Simulation summary

ordered BiTa0.5Nb1.5Ge2Sb (I4mm) was studied in DFT-PBEsol, where its DOS near E_F (about ±0.4 eV) equals 0.306 states/eV per atom.

CrB2 (P63/mmc) (at 8 GPa) was studied in DFT-PBE, where its DOS near E_F (about ±0.4 eV) equals 0.361 states/eV per atom.

Within DFT-r2SCAN, TiNb2N3 (C2/m) is found to have a DOS near E_F (about ±0.4 eV) of 0.422 states/eV per atom.

Sn2Hf4C3Ge3 (P3m1) was studied in rev-vdW-DF2, where its DOS near E_F (about ±0.4 eV) equals 0.451 states/eV per atom.

Within DFT-r2SCAN, Ti3Rh5 (Pbam) (under +1.12% shear between [100] and [001]) is found to have a DOS near E_F (about ±0.4 eV) of 0.484 states/eV per atom, a ΔE vs. the undeformed cell of 0.588 meV atom⁻¹ and a shear stress τ of 1.151 GPa.

HfZr2WF12 (R-3m) (+0.75% uniaxial strain parallel to [1-100]) was studied in optB88-vdW, where its DOS near E_F (about ±0.4 eV) equals 0.513 states/eV per atom.

Within r2SCAN+rVV10, ZrTaF6 (I4/mmm) is found to have a DOS near E_F (about ±0.4 eV) of 0.764 states/eV per atom, an elastic modulus C11 of 135.1 GPa, an elastic modulus C12 of 156.7 GPa, an elastic modulus C13 of 21.31 GPa, an elastic modulus C33 of 269.9 GPa and an elastic modulus C44 of -10.36 GPa.

AgCu2In (P3m1) was studied in DFT-PBEsol (remark: doubtful), where its DOS near E_F (about ±0.4 eV) equals 0.257 states/eV per atom.

LaTi2NbO7 (Cmcm) (on the lattice of LaY2NbO7) was studied in DFT-PBE (remark: doubtful), where its DOS near E_F (about ±0.4 eV) equals 0.505 states/eV per atom and its electron spin polarization in an energy window around E_F equals 67.60 %.

PtSiCSn (P3m1) (keeping the PbSiCSn lattice) was studied in rVV10 (remark: doubtful: a control may not isolate what it is meant to, or may not be quite as described), where its DOS near E_F (about ±0.4 eV) equals 0.405 states/eV per atom.

ZrMo3Fe3Ge6 (Cmm2) was studied in DFT-PBE (remark: not the ground state), where its DOS near E_F (about ±0.4 eV) equals 0.629 states/eV per atom, its electron spin polarization in an energy window around E_F equals -21.87 % and its largest atomic spin magnetic moment equals 2.237 μ_B.

ordered Zr1.5Ti1.5CN2 (Cm) (+1% uniaxial strain parallel to [010]) was studied in DFT-r2SCAN, where its DOS near E_F (about ±0.4 eV) equals 0.333 states/eV per atom, its ΔE vs. the undeformed cell equals 1.384 meV atom⁻¹ and its applied uniaxial stress (σ > 0 for tension) equals 4.162 GPa.

In experiments on Fe3Se4 (monoclinic, pseudo NiAs type, C2/m), the ordered moment is 2.89 μB (powder, for Fe, 4.2 K, Fe(1) site, 2(c), neutron diffraction). Within DFT-PBEsol, Fe3Se4 (C2/m) (spins alternating (010) planes) is found to have a DOS near E_F (about ±0.4 eV) of 0.930 states/eV per atom, a largest atomic spin magnetic moment of 0.016 μ_B and a total energy with respect to the ferromagnetically initialised solution of -0.12 meV per Fe atom.

Within DFT-r2SCAN, Cd6SeTe5 (P2/m) (remark: doubtful) is found to have a DOS near E_F (about ±0.4 eV) of 0.207 states/eV per atom.

Within PBE+D3(BJ), PtP2 (P-3m1) is found to have a DOS near E_F (about ±0.4 eV) of 0.370 states/eV per atom.

Ag3CuIn8 (C222) (-4.5% (001) biaxial strain) was studied in DFT-r2SCAN (remark: doubtful), where its DOS near E_F (about ±0.4 eV) equals 0.323 states/eV per atom and its ΔE vs. the undeformed cell equals 46.42 meV atom⁻¹.

VSn3S8 (P2/m) (-1.6% uniaxial strain parallel to [010]) was studied in DFT-PBEsol, where its DOS near E_F (about ±0.4 eV) equals 0.323 states/eV per atom, its electron spin polarization in an energy window around E_F equals 43.37 % and its largest atomic spin magnetic moment equals 0.691 μ_B.

Within LAK, ordered SnTe1.5S0.5 (R-3m) is found to have a DOS near E_F (about ±0.4 eV) of 0.363 states/eV per atom.

HfWTi2O8 (Cm) was studied in DFT (LDA), where its DOS near E_F (about ±0.4 eV) equals 0.326 states/eV per atom.

Within WC, MnFe2Ni9 (P-3m1) (-1.5% (0001) biaxial strain) is found to have a DOS near E_F (about ±0.4 eV) of 0.838 states/eV per atom, an electron spin polarization in an energy window around E_F of -29.73 % and a largest atomic spin magnetic moment of 3.036 μ_B.

Within DFT-r2SCAN, Ta5O12 (C2) is found to have a DOS near E_F (about ±0.4 eV) of 0.259 states/eV per atom.

Within DFT-PBEsol, Hf2ZrNbO8 (P-4m2) (+1.2% (001) biaxial strain) (remark: doubtful: the average over energy may be far from the value at the Fermi level itself, and can even change the other way) is found to have a DOS near E_F (about ±0.4 eV) of 0.254 states/eV per atom.

Within DFT-PBE, MgSc (R-3m) is found to have a DOS near E_F (about ±0.4 eV) of 1.066 states/eV per atom.

LiAgTe (P4/nmm) was studied in PBE+SOC, where its DOS near E_F (about ±0.4 eV) equals 0.163 states/eV per atom.